DFT results

Hg₃Bi₂ (space group Pn3̄m) by GGA-PBE (remark: doubtful) -> density of states within about 0.2 eV of the Fermi level 0.541 states/eV per atom
Sn₂CGe (space group Pmm2) by GGA-PBE -> density of states within about 0.2 eV of the Fermi level 0.453 states/eV per atom
Pt2Mo-type VNi2 (space group Immm), +2% uniaxial strain along [100] by LDA -> density of states within about 0.2 eV of the Fermi level 0.855 states/eV per atom, mean Fermi velocity 3.429 10⁵ m/s
Ge₃C (space group P6₃mc) by GFN1-xTB (tight binding) -> density of states within about 0.2 eV of the Fermi level 0.126 states/eV per atom, shear modulus (Hill average) 31.63 GPa, Young's modulus (Hill average) 85.42 GPa, elastic constant C11 124.9 GPa, elastic constant C12 86.39 GPa, elastic constant C13 58.71 GPa
HfPtSi₂ (space group Pmn2₁) by GGA-PBE -> density of states within about 0.2 eV of the Fermi level 0.302 states/eV per atom
InGa₂Bi₃ (space group P3m1), -0.8% biaxial strain in the (0001) plane by GGA-PBE -> density of states within about 0.2 eV of the Fermi level 0.126 states/eV per atom, energy relative to the unstrained cell 0.981 meV/atom, mean in-plane stress, positive in tension -0.553 GPa
LaPdCu₄ (space group R3m), at 12 GPa by GGA-PBE -> density of states within about 0.2 eV of the Fermi level 0.469 states/eV per atom
PbCdTe₂ (space group Cm) by GGA-PBE (remark: doubtful) -> density of states within about 0.2 eV of the Fermi level 0.168 states/eV per atom
AuAg₃ (space group Cmmm), +3% uniaxial strain along [001] by GGA-PBE -> density of states within about 0.2 eV of the Fermi level 0.280 states/eV per atom, uniaxial stress, positive in tension 1.807 GPa
WGeSi (space group I4mm), +1.12% shear strain between [100] and [001] by GGA-PBE -> density of states within about 0.2 eV of the Fermi level 0.179 states/eV per atom, mean Fermi velocity 4.716 10⁵ m/s, energy relative to the unstrained cell 0.975 meV/atom, shear stress 1.892 GPa
ordered Hf₀.₂₅Ti₀.₇₅N (space group Pm3̄m) by r2SCAN+SOC -> density of states within about 0.2 eV of the Fermi level 0.417 states/eV per atom
TiWAl₆ (space group C2/m), -1.5% uniaxial strain along [010] by r²SCAN -> density of states within about 0.2 eV of the Fermi level 0.179 states/eV per atom, energy relative to the unstrained cell 2.123 meV/atom, uniaxial stress, positive in tension -2.947 GPa